compound; symmetry; system; functional; remark; result
monoclinic Ga2O3; -; complex formed by substitutional Sn on the Ga site and substitutional Li on the Ga site (SnGa–LiGa), charge 0, spin 1/2, on the Ga site with 6 O at a mean 2.00 Å and the Ga site with 6 O at a mean 2.00 Å, about C1 symmetry, nucleus: Ga with 4 O at 1.81 to 1.90 Å, 1.9 Å from the atom with the most spin; PBEsol on HSE06 geometries; the isotropic part lacks core polarization; "isotropic ⁶⁹Ga hyperfine coupling a -70.9 MHz; axial ⁶⁹Ga hyperfine coupling b (A∥ = a + 2b) 2.19 MHz"
short-circuited ZrN(111)/Al0.75Y0.25N(0001)/ZrN(111) capacitor with a wurtzite film and N-terminated electrodes; -; t = 8 cation layers, cation-ordered alloy (minority species in zigzag chains), ZrN (B1) strained to lattice-match the film, monodomain state; r2SCAN+rVV10; not checked against measurements; "lower principal strain of the electrode to fit the film (positive if tensile) -0.6 %; higher principal strain of the electrode to fit the film (positive if tensile) 3.3 %"
InGaZnO4 (amorphous, quench rate = 3 K/ps); -; "O atom (bonded to 1 In, 1 Ga and 1 Zn; 3.14 Å from the defect) at an O vacancy (charge +2; the missing O was bonded to 3 Ga; nearest metals Ga at 1.6 Å, Ga at 2.1 Å, Ga at 2.7 Å, Ga at 2.7 Å and In at 3.2 Å)"; LAK on r2SCAN geometries; "such values missed their lab check; a learned potential made the glass; includes a lasting rearrangement of the glass"; quadrupole coupling C_Q of ¹⁷O 5.12 MHz
hydroxylated α-Al2O3(0001) surface with 15.3 bridging OH groups per nm²; -; "Cl atom (in Cl2OV; bonded to V; accepting an H bond from O; Cl-V 2.24 Å) of the adsorbed product of the step O-H* + VOCl3 → O-VOCl2* + HCl, 0.73 nm⁻² coverage"; PBEsol ΔSCF on r2SCAN+rVV10 geometries; "its lab check passed, but had no case like this; the product may have lower forms"; core-level Cl 2p3/2 binding energy (from the vacuum level of the adsorbate-free surface, calibrated to one measured line) 202.62 eV
NbAs; I4_1md; suspended (001)-oriented film, 4.12 nm in thickness,, 28 atomic layers thick, inequivalent surfaces, Nb termination on top, 300 K, current along the high-conductivity in-plane <100> axis, atomic-sphere projection; DFT-r2SCAN; "magnetic here, unlike the bulk, perhaps spuriously; very sensitive to the Fermi level"; "share of the ballistic conductance (layer 1 from the top, Nb) 18.3 %; share of the ballistic conductance (layer 2 from the top, As) 1.3 %; share of the ballistic conductance (layer 3 from the top, Nb) 9.2 %; share of the ballistic conductance (layer 4 from the top, As) 0.9 %; share of the ballistic conductance (layer 5 from the top, Nb) 6.6 %; share of the ballistic conductance (layer 6 from the top, As) 0.8 %"
4H-SiC; P6_3mc; interstitial Ru atom (Ru_i), net spin moment: 1 μB for charge +1, 0 μB for charge 0, metastable defect configuration for charge 0; DFT-HSE06; one charge is never the lowest (negative U); "mass-weighted displacement ΔQ between the charge states (+1/0) 3.46 amu^½ Å; largest displacement of an atom between the charge states (+1/0) 0.29 Å"
amorphous ternary oxide containing gallium and zinc in a mole ratio of 1 to 1; -; "O atom (neighbours Ga at 1.82 Å (which has 4 O), Zn at 1.89 Å (3 O), Ga at 1.91 Å (4 O); 2.81 Å from the defect) at an O vacancy (charge 0; the missing O was bonded to 2 Ga and 1 Zn; nearest metals Zn at 1.4 Å, Ga at 1.7 Å, Ga at 3.0 Å, Ga at 3.1 Å and Ga at 3.4 Å)"; LAK with a full core hole on r2SCAN geometries; "such values missed their lab check; a learned potential made the glass"; "shift of the onset of the O K-edge absorption (relative to the same atom without the defect) -0.15 eV; shift of the centroid of the O K-edge absorption (relative to the same atom without the defect) 0.07 eV"
amorphous ternary oxide containing indium and gallium in a mole ratio of 2 to 1; -; "O atom (bonded to 2 In and 1 Ga; 2.84 Å from the defect) at interstitial H (charge -1; as a hydroxyl; nearest metals Ga at 2.5 Å, In at 2.6 Å, In at 2.7 Å, Ga at 2.8 Å and In at 3.5 Å)"; HSE06 on r2SCAN geometries; "such values missed their lab check; a learned potential made the glass; it may ionize in a larger cell; metals trap two of the electrons, and in HSE06 such forms are almost never as stable as charge +1"; quadrupole coupling C_Q of ¹⁷O 5.22 MHz
HCl adsorbed on Si-terminated NiSi2(111) precovered with 15.6 Ni per nm²; -; A = 1.15 nm²; RPBE//rev-vdW-DF2; the same calculation in rev-vdW-DF2 missed its lab check on clean surfaces; adsorption energy (negative if bound) 0.00 eV
second transition state in the aqueous cleavage of the Si-O bond of Si(OH)3-OH by OH⁻; -; "6 further explicit waters, etchant at 1 mol/L, associative path; at this point: Si-O breaks and H transfer"; ωB97M-V/SMD//B3LYP-D4; -; "Si-O Wiberg bond order (bond to the leaving group) 0.22; intrinsic atomic orbital charge on the central Si 1.89 e; intrinsic atomic orbital charge on the leaving O -0.92 e"
clean Ru(0001); -; "C atom (bonded to H, 2 C and Mo, and to Ru of the surface; C-C 1.43 Å, C-Mo 2.38 Å, C-surface Ru 2.49 Å) of intact adsorbed Mo(C6H6)2, 0.99 nm⁻² coverage"; r2SCAN+rVV10; "partly dissociated, with a bond stretched by over 18%; at best metastable, as a reacted form is lower"; "bond length C-H 1.11 Å; height above the adsorbate-free surface's top heavy atom 2.5 Å"
amorphous In-Ga-Zn-O (In:Ga:Zn = 1:3:6); -; "Zn atom (neighbours O at 1.98, 2.00 and 2.05 Å; H at 1.62 Å; nearest metal Zn at 3.00 Å; 1.62 Å from the defect) at an O vacancy with one H 2.9 Å away (charge -1; as H on metal; the missing O was bonded to 1 Ga and 2 Zn; the metals nearest to the vacant site are Ga at 1.5 Å, Zn at 1.7 Å, Zn at 1.8 Å, Zn at 2.7 Å and Ga at 3.3 Å)"; DFT-r2SCAN; "such values missed their lab check; a learned potential made the glass; metals trap two of the electrons, and in HSE06 such forms are almost never as stable as charge +1"; "quadrupole coupling C_Q of ⁶⁷Zn 17.8 MHz; field-gradient asymmetry η 0.45"
amorphous ternary oxide containing indium and zinc in a mole ratio of 1 to 3; -; "O atom (bonded to 2 In and 2 Zn; 3.30 Å from the defect) at interstitial H (charge +1; as a hydroxyl; nearest metals Zn at 2.3 Å, Zn at 2.4 Å, In at 2.6 Å, In at 2.8 Å and In at 2.9 Å)"; DFT-r2SCAN; "such values missed their lab check; a learned potential made the glass"; "quadrupole coupling C_Q of ¹⁷O -2.83 MHz; field-gradient asymmetry η 0.61"
MgZnO2 (Pmc21) with Sb on 6.25% of the Mg sites (1.3×10²¹ cm⁻³); -; ordered alloy, periodic array of neutral dopants, at the undoped r2SCAN lattice, site symmetry m, no spin-orbit coupling; LAK on r2SCAN geometries; "not checked against measurements; another form is close in energy, and other methods may prefer it"; "computed mean energy of the second-lowest impurity band in the gap (above the valence band edge) 0.70 eV; computed bottom of the second-lowest impurity band in the gap (above the valence band edge) 0.59 eV; computed top of the second-lowest impurity band in the gap (above the valence band edge) 0.71 eV; filling of the second-lowest impurity band in the gap 100 %; share on Sb of the second-lowest impurity band in the gap 24 %; share on Sb's neighbors of the second-lowest impurity band in the gap 55 %"
the reactant complex of the gas-phase reaction HfCpCl3 + Si(OH)(OSiH3)3 → Hf(OH)Cl3 + Si(OSiH3)3(cyclo[CHCHCHCHCH]); -; "singlet; second reactant: a molecular model of a lone silanol; surface modeled: silica"; ωB97X-D3(BJ); -; "Hf-C distance (bond that the reaction breaks) 2.46 Å; Hf-C Mayer bond order (bond that the reaction breaks) 1.93; Si-O distance (bond that the reaction breaks) 1.68 Å; Si-O Mayer bond order (bond that the reaction breaks) 1.00; Hf-O distance (bond that the reaction forms) 2.30 Å; Hf-O Mayer bond order (bond that the reaction forms) 0.37"
W_Si in the vicinity of the Si4O5N2/Si(001) interface; -; site with 1 N and 3 O neighbors in amorphous Si4O5N2, 1.4 Å away from interface 2; DFT-HSE06; "one site in one model; includes a wider rearrangement of the stack; this method missed its lab check"; effective correlation energy U (charge +1) 1.30 eV